Calculations on free holes in ZnInGaO₄ (space group Cmcm) with r²SCAN + spin-orbit coupling yield an absolute Seebeck coefficient S(T = 600 K) at doping level N = 1e+18 cm⁻³ of 776 μV/K, an absolute Seebeck coefficient S(T = 600 K) at doping level N = 1e+19 cm⁻³ of 578 μV/K, an absolute Seebeck coefficient S(T = 600 K) at doping level N = 1e+20 cm⁻³ of 380 μV/K and an absolute Seebeck coefficient S(T = 600 K) at doping level N = 1e+21 cm⁻³ of 190 μV/K.
With r2SCAN, we obtain for WRh₃ (space group P6₃/mmc) (600 K) a cubic force at classical thermal amplitudes (% of harmonic) of 19, a percent of heat-carrying phonon scattering due to four-phonon processes of 16 and a percentage contribution of tunneling to thermal conductivity of 5.
Calculations on negative charge carriers (e⁻) in Sc₂O₂Se (space group P6₃/mmc) with r²SCAN + spin-orbit coupling yield an absolute Seebeck coefficient S(T = 900 K) at doping level N = 1e+18 cm⁻³ of -667 μV/K, an absolute Seebeck coefficient S(T = 900 K) at doping level N = 1e+19 cm⁻³ of -470 μV/K, an absolute Seebeck coefficient S(T = 900 K) at doping level N = 1e+20 cm⁻³ of -276 μV/K and an absolute Seebeck coefficient S(T = 900 K) at doping level N = 1e+21 cm⁻³ of -107 μV/K.
Calculations on Ba₃Al₂N₄ (space group Pnna) with r2SCAN yield a 1D u_rms(Ba) at 298 K of 0.101 Å, a 1D u_rms(Al) at 298 K of 0.076 Å and a 1D u_rms(N) at 298 K of 0.098 Å.
Calculations on Nb4O5 (space group P42/nmc) with r²SCAN and PBEsol+U yield a highest LO frequency of the IR-active modes of 697 cm^-1.
Calculations on BaNi₂P₂ (space group I4/mmm) with r2SCAN yield a superconducting gap Δ of 0.53 meV, a relative spread of SC gap values of 50 %, a λL of 51 nm, a superconducting coherence length of 120 nm, a Sommerfeld constant γ including the electron-phonon factor (1 + λ) of 13 mJ/(K² mol of formula units) and a spin-summed Fermi-level DOS of 0.65 per eV per atom.
With r²SCAN + spin-orbit coupling, we obtain for free holes in Ca₃CrN₄ (space group Pnma) a maximum S²σ/τ at room temperature of 7.7 ×10¹⁰ W/(m K² s), a maximum S²σ/τ at 600 K of 17 ×10¹⁰ W/(m K² s) and a maximum S²σ/τ at 900 K of 22 ×10¹⁰ W/(m K² s).
Calculations on ordered Sc₂Se₂.₅S₀.₅ (space group C2/m) with r2SCAN yield a Sc a-axis RMS displacement at 298 K of 0.093 Å, a root-mean-square displacement of scandium atoms along b at 298 K of 0.089 Å, a u_rms of Sc along c at 298 K of 0.100 Å, a Se a-axis RMS displacement at 298 K of 0.101 Å, a root-mean-square displacement of selenium atoms along b at 298 K of 0.090 Å and a u_rms of Se along c at 298 K of 0.094 Å.
Calculations on CuIn₂PS₂ (space group I-4m2) with r²SCAN + spin-orbit coupling (remark: The undoped crystal's own electrons and holes change the coefficient by 10 μV/K or more up to 10¹⁸ per cm³ at 300 K, up to 10¹⁹ at 600 K and up to 10²⁰ at 900 K, and the second set's often at heavier doping and lower temperature too. Those values, of which some even have their sign reversed, hang on the gap, and on giving electrons and holes the same relaxation time. r2SCAN usually makes a gap too narrow. HSE06 gives these bands a gap of 0.97 eV) yield an intrinsic electron or hole concentration at room temperature of 7.4e+16 cm^-3, an intrinsic electron or hole concentration at 600 K of 2e+18 cm^-3 and an intrinsic electron or hole concentration at 900 K of 8.6e+18 cm^-3.
Calculations on kyawthuite (BiSbO₄) (space group C2/c) with r2SCAN yield a Frohlich mass (hole) of 3.2 m₀ and a Fröhlich effective mass for electrons of 1.0 m₀.
With HSE06 + spin-orbit coupling, we obtain for negative charge carriers (e⁻) in Na₂CaP₄O₁₂ (space group P4/nbm) an absolute Seebeck coefficient S(T = 300 K) at doping level N = 1e+18 cm⁻³ of -406 μV/K, an absolute Seebeck coefficient S(T = 300 K) at doping level N = 1e+19 cm⁻³ of -215 μV/K and an absolute Seebeck coefficient S(T = 300 K) at doping level N = 1e+20 cm⁻³ of -69 μV/K.
Calculations on K₂Pb₃(CO₃)₃F₂ (space group P6₃/mmc) with r²SCAN+rVV10 and r²SCAN yield an electron–LO-phonon coupling constant αe of 4.02, an electron-polaron binding energy Eb of 156 meV, a polaron effective mass m*p (electron) of 1.7 m₀, a Fröhlich α (holes) of 8.08 and an average LO phonon energy of 37 meV.